DFT results

interstitial O near the a-HfO₂/a-InGaZnO₄ interface, site 0.7 Å deep on the a-InGaZnO₄ side of interface 2, coordination 1 Hf + 1 In + 1 O for q = +1, 2 Hf + 1 In for q = -2 / HISS (remark: one site in one model; the same calculation in HSE06 missed its lab check) / Fermi level above the amorphous InGaZnO₄ VBM at which charge states +1 and 0 have equal formation energy 2.04 eV
an O vacancy with added N near the interface of amorphous SiO2 on amorphous InGaZnO4, 0.3 Å into the amorphous SiO2 from interface 1 / DFT-r2SCAN (remark: one site in one model; the passivant doesn't stay bonded at the defect; includes a wider rearrangement of the stack; an unsure charge correction; its depth differs with its charge; the same calculation in HSE06 missed its lab check) / Fermi level above the amorphous InGaZnO₄ VBM at which charge states +5 and +1 have equal formation energy 0.83 eV